Computed values

Q: What does r²SCAN give for K₂Mg₂PSb (space group #99)?
A: The effective mass of electrons is 0.25 m0.

Task: estimate the HSEsol result for AuLi2PSe4 (space group I-42m) (remark: doubtful).
Answer: effective mass of electrons 0.29 m0

Q: What does HISS+SOC give for As₂Ga₄PSb (space group #160)?
A: The effective mass of electrons is 0.10 m0.

Task: estimate the rSCAN result for Ga₄NbNi₄Ta₃ (space group #215).
Answer: effective mass of electrons 0.36 m0

Q: What does r2SCAN+rVV10 give for Zr2S3Se (space group Pm)?
A: The effective mass of electrons is 0.62 m0.

Task: estimate the PBEsol+D3 result for AlAuS₂ (space group #122).
Answer: effective mass of electrons 0.17 m0

Q: What does MS1 give for NaGaSiO4 (space group I-4)?
A: The effective mass of electrons is 0.46 m0.

Q: What does r²SCAN give for Cu₂In₂STe₃ (space group #5)?
A: The effective mass of electrons is 0.06 m0.